{"compound": "gas-phase silylation Mo(CH2CHCH2)Cp(CO)2 + Si2H6 → Mo(SiH3)Cp(CO)2 + SiH3CH2CHCH2", "method": "ωB97X-D3(BJ)", "Mo-C distance (reacting bond in the first reactant) [Å]": 2.20, "Mo-C Mayer bond order (reacting bond in the first reactant)": 1.98, "Hirshfeld charge on the Mo in the first reactant [e]": 0.38, "Si-Si distance (reacting bond in the second reactant) [Å]": 2.33, "Si-Si Mayer bond order (reacting bond in the second reactant)": 0.95, "Hirshfeld charge on the Si at the reaction site in the second reactant [e]": 0.2}
{"compound": "gaseous Mo(CO)(N2)⁺", "system": "sextet, cation of: carbonyl(dinitrogen)molybdenum", "method": "ωB97X-D3(BJ)", "Mo-C distance [Å]": 2.205, "Mo-N distance (center to ligand) [Å]": 2.270, "C-Mo-N angle [degrees]": 180}
{"compound": "gaseous Mo(CNMe)⁺", "system": "sextet, cation of: (methyl isocyanide)molybdenum", "method": "ωB97X-D3(BJ)", "Mo-C distance (center to ligand) [Å]": 2.160}
{"compound": "product complex of the gas-phase protolysis MoCp(CO)2(NO) + N2H4 → Mo(NH2NH)(CO)2(NO) + CpH", "system": "multiplicity: singlet", "method": "ωB97X-D3(BJ)", "Mo-C distance (bond that the reaction breaks) [Å]": 2.46, "Mo-C Mayer bond order (bond that the reaction breaks)": 0.86, "H-N distance (bond that the reaction breaks) [Å]": 3.03, "H-N Mayer bond order (bond that the reaction breaks)": 0.00, "Mo-N distance (bond that the reaction forms) [Å]": 2.12, "Mo-N Mayer bond order (bond that the reaction forms)": 1.17}
{"compound": "gaseous MoMeCl4", "system": "name: tetrachloro(methyl)molybdenum", "method": "ωB97X-D3(BJ)", "Mo-C distance [Å]": 2.090, "shortest Mo-Cl distance (center to ligand) [Å]": 2.199, "longest Mo-Cl distance (center to ligand) [Å]": 2.281, "smallest C-Mo-Cl angle [degrees]": 83, "largest C-Mo-Cl angle [degrees]": 123, "smallest Cl-Mo-Cl angle [degrees]": 89}
{"compound": "gaseous MoMeF4⁺", "system": "singlet, cation of: tetrafluoro(methyl)molybdenum", "method": "ωB97X-D3(BJ)", "remark": "a ground state's spin is unsure", "Mo-C distance [Å]": 2.070, "shortest Mo-F distance (center to ligand) [Å]": 1.770, "longest Mo-F distance (center to ligand) [Å]": 1.794, "smallest C-Mo-F angle [degrees]": 82, "largest C-Mo-F angle [degrees]": 117, "smallest F-Mo-F angle [degrees]": 92}
{"compound": "gaseous Mo(CO)(NO)⁺", "system": "triplet, cation of: carbonyl(nitrosyl)molybdenum", "method": "ωB97X-D3(BJ)", "Mo-C distance [Å]": 2.077, "Mo-N distance [Å]": 1.774, "C-Mo-N angle [degrees]": 87}